At the HSE06 level, a neutral C vacancy (site 3 of 3) in Sn3Si4C3 (space group P1) (30-atom cell, from the pure elements) (remark: doubtful: it includes the strain energy of another functional's geometry) shows an energy of formation of 0.9 eV.
At the mBEEF level, a 2D form of Ti2SbTe2 (space group #166) (3-layer-thick film) shows a near-Fermi-level density of states (DOS, window half-width ≈ 0.2 eV) of 0.571 states/eV per atom.
According to PBEsol, a (11-20)-oriented Ba2RhNi surface (space group #160) (film 6.4 angstroms in thickness) has a near-Fermi-level density of states (DOS, window half-width ≈ 0.2 eV) of 1.059 states/eV per atom, a spin polarisation near the Fermi level of -5.33 % and a largest atomic spin magnetic moment of 0.067 μB.
At the r2SCAN level, a (101)-oriented Sr4IrAu surface (space group #123) (film 12.7 angstroms in thickness) shows an average nearest-neighbor distance ⟨dNN⟩ of 3.102 Å, a film thickness (nucleus to nucleus) of 11.17 Å and a minimum nearest-neighbour distance of 2.973 Å.